gas-phase dissociative electron attachment e⁻ + Ir(MeCp)(CO)2 → Ir(CO)2⁻ + MeCp | PBE0-D3(BJ)//ωB97X-D3(BJ) (remark: not checked against measurements) | thermodynamic threshold energy at 0 K 2.06 eV
Cl⁺ fragment ion production via e⁻ + InCl$_2$(OH) → InCl(OH) + Cl⁺ + 2e⁻ in the gas phase | CCSD(T)//ωB97X-D3(BJ) (remark: not checked against measurements) | thermodynamic threshold energy at 0 K 16.63 eV
the gas-phase dissociative ionization e⁻ + IrMeF → IrMe + F⁺ + 2 e⁻ | r2SCAN-D4//ωB97X-D3(BJ) (remark: not checked against measurements; a ground state's spin is unsure) | thermodynamic threshold energy at 0 K 21.74 eV
reaction Cu(OAc)$_2$(g) + e⁻ → Cu(OAc)(g) + OAc⁻(g) | ωB97M-V//ωB97X-D3(BJ) (remark: not checked against measurements) | thermodynamic threshold energy at 0 K 0.38 eV
gas-phase dissociative electron attachment e⁻ + MoO2Cl2(NMe3) → MoOCl2(NMe3) + O⁻ | ωB97M-V//ωB97X-D3(BJ) (remark: not checked against measurements; a ground state's spin is unsure) | thermodynamic threshold energy at 0 K 3.78 eV
the gas-phase dissociative electron attachment e⁻ + ZrF4 → ZrF3 + F⁻ | PBE0-D3(BJ)//ωB97X-D3(BJ) (remark: not checked against measurements) | thermodynamic threshold energy at 0 K 3.35 eV
dissociative electron attachment to gas-phase SiH$_2$ClI yielding SiH$_2$Cl⁻ + I | B2GP-PLYP-D3(BJ)//ωB97X-D3(BJ) (remark: not checked against measurements) | thermodynamic threshold energy at 0 K 1.40 eV
the gas-phase dissociative ionization e⁻ + SiCl3Br → SiCl2Br⁺ + Cl + 2 e⁻ | r2SCAN-D4//ωB97X-D3(BJ) (remark: not checked against measurements) | thermodynamic threshold energy at 0 K 12.35 eV
gas-phase dissociative ionization e⁻ + SnMe(OMe)3 → Sn(OMe)3 + CH3⁺ + 2 e⁻ | B2GP-PLYP-D3(BJ)//ωB97X-D3(BJ) (remark: not checked against measurements) | thermodynamic threshold energy at 0 K 12.58 eV
gas-phase ion-pair formation e⁻ + HfMe(NMe2) → HfMe⁺ + NMe2⁻ + e⁻ | CCSD(T)//ωB97X-D3(BJ) (remark: not checked against measurements; the spin-orbit correction may lower a closed shell slightly too much) | thermodynamic threshold energy at 0 K 10.06 eV
gas-phase dissociative ionization e⁻ + InCl3(NCMe) → InCl2(NCMe)⁺ + Cl + 2 e⁻, NCMe: acetonitrile | PBE0-D3(BJ)//ωB97X-D3(BJ) (remark: not checked against measurements) | thermodynamic threshold energy at 0 K 10.56 eV
the gas-phase ion-pair formation e⁻ + ZnCl(OiPr) → Zn(OiPr)⁺ + Cl⁻ + e⁻ | B2GP-PLYP-D3(BJ)//ωB97X-D3(BJ) (remark: not checked against measurements) | thermodynamic threshold energy at 0 K 8.96 eV
the gas-phase dissociative electron attachment e⁻ + RuO2I2 → RuOI2⁻ + O | B2GP-PLYP-D3(BJ)//ωB97X-D3(BJ) (remark: not checked against measurements) | thermodynamic threshold energy at 0 K 1.74 eV
the gas-phase dissociative electron attachment e⁻ + NbF4(NCO) → NbF3(NCO) + F⁻ | r2SCAN-D4//ωB97X-D3(BJ) (remark: not checked against measurements) | thermodynamic threshold energy at 0 K 2.12 eV
gas-phase dissociative electron attachment e⁻ + ZrCl3(NMe2) → ZrCl3 + NMe2⁻ | B2GP-PLYP-D3(BJ)//ωB97X-D3(BJ) (remark: not checked against measurements) | thermodynamic threshold energy at 0 K 3.54 eV
gas-phase ion-pair formation e⁻ + Sn(tBu) → Sn⁻ + tBu⁺ + e⁻ | ωB97M-V//ωB97X-D3(BJ) (remark: not checked against measurements) | thermodynamic threshold energy at 0 K 7.26 eV
gas-phase ion-pair formation e⁻ + AlH(tBu) → Al(tBu)⁺ + H⁻ + e⁻ | ωB97M-V//ωB97X-D3(BJ) (remark: not checked against measurements) | thermodynamic threshold energy at 0 K 8.02 eV
reaction CH$_2$FCH=CH$_2$(g) + e⁻ → CHFCHCH$_2$⁺(g) + H⁻(g) + e⁻, parent molecule: 3-fluoropropene | r2SCAN-D4//ωB97X-D3(BJ) (remark: not checked against measurements) | thermodynamic threshold energy at 0 K 10.56 eV
the gas-phase dissociative ionization e⁻ + Ge(OMe)4 → Ge(OMe)3⁺ + OCH3 + 2 e⁻ | ωB97M-V//ωB97X-D3(BJ) (remark: not checked against measurements) | thermodynamic threshold energy at 0 K 10.89 eV
gas-phase dissociative electron attachment e⁻ + VO(OiPr) → V(OiPr) + O⁻ | r2SCAN-D4//ωB97X-D3(BJ) (remark: not checked against measurements) | thermodynamic threshold energy at 0 K 4.98 eV
gas-phase dissociative ionization e⁻ + TaCl4(acac) → TaCl4 + acac⁺ (rearranged) + 2 e⁻, acac: acetylacetonato | ωB97M-V//ωB97X-D3(BJ) (remark: not checked against measurements) | thermodynamic threshold energy at 0 K 12.53 eV
the gas-phase dissociative ionization e⁻ + GaHEt → GaEt + H⁺ + 2 e⁻ | CCSD(T)//ωB97X-D3(BJ) (remark: not checked against measurements) | thermodynamic threshold energy at 0 K 15.22 eV
gas-phase dissociative electron attachment e⁻ + Zr(OtBu)3 → Zr(OtBu)2 + OtBu⁻ | B2GP-PLYP-D3(BJ)//ωB97X-D3(BJ) (remark: not checked against measurements) | thermodynamic threshold energy at 0 K 3.62 eV
dissociative electron attachment to gas-phase AlH$_2$(CF$_3$) yielding AlH(CF$_3$)⁻ + H | B2GP-PLYP-D3(BJ)//ωB97X-D3(BJ) (remark: not checked against measurements) | thermodynamic threshold energy at 0 K 1.75 eV
the gas-phase dissociative ionization e⁻ + GeO(OH) → GeO⁺ + OH + 2 e⁻ | CCSD(T)//ωB97X-D3(BJ) (remark: not checked against measurements) | thermodynamic threshold energy at 0 K 12.60 eV
reaction BaF(g) + e⁻ → Ba⁺(g) + F⁻(g) + e⁻ | B2GP-PLYP-D3(BJ)//ωB97X-D3(BJ) (remark: not checked against measurements) | thermodynamic threshold energy at 0 K 7.68 eV
the gas-phase dissociative electron attachment e⁻ + SiH(OH) → Si(OH)⁻ + H | r2SCAN-D4//ωB97X-D3(BJ) (remark: not checked against measurements) | thermodynamic threshold energy at 0 K 2.42 eV
dissociative electron attachment to gas-phase PI$_2$ yielding PI⁻ + I | r2SCAN-D4//ωB97X-D3(BJ) (remark: not checked against measurements) | thermodynamic threshold energy at 0 K 0.73 eV
gas-phase ion-pair formation e⁻ + Mo(CO)3(CNMe) → Mo(CO)2(CNMe)⁻ + CO⁺ + e⁻, CNMe: methyl isocyanide | ωB97M-V//ωB97X-D3(BJ) (remark: not checked against measurements) | thermodynamic threshold energy at 0 K 15.16 eV
dissociative ionization of gaseous Rh(PH$_3$) by electron impact yielding Rh⁺ + PH$_3$ + 2 e⁻ | B2GP-PLYP-D3(BJ)//ωB97X-D3(BJ) (remark: not checked against measurements; an atom's spin-orbit lowering may be too small) | thermodynamic threshold energy at 0 K 9.41 eV
gas-phase ion-pair formation e⁻ + WEtCl5 → WEtCl4⁺ + Cl⁻ + e⁻ | ωB97M-V//ωB97X-D3(BJ) (remark: not checked against measurements) | thermodynamic threshold energy at 0 K 6.40 eV
the gas-phase dissociative ionization e⁻ + TeO2(OH) → TeO2⁺ + OH + 2 e⁻ | r2SCAN-D4//ωB97X-D3(BJ) (remark: not checked against measurements) | thermodynamic threshold energy at 0 K 12.26 eV